Calculated properties

In the lab, bulk LaO (NaCl type, Fm-3m) shows a band gap of 0 eV (metallic, no gap).
Task: estimate the PBE+D3 result for a (110) slab of lanthanum monoxide (LaO) (Fm3̄m, no. 225) (7.2 Å slab).
Answer: theoretical Eg 0.00 eV